amorphous InGaZnO4 of low density (4.75 g/cm³), Zn atom (bonded to 4 O; to 3 O without the defect; 3.82 Å from the defect) at an O vacancy (charge 0; the missing O was bonded to 3 In; nearest metals In at 1.9 Å, In at 2.1 Å, In at 2.4 Å, Ga at 3.3 Å and Ga at 3.6 Å) / r2SCAN (remark: such values missed their lab check; a learned potential made the glass) / nuclear quadrupole coupling constant C_Q of ⁶⁷Zn: 37.0 MHz / ηQ: 0.53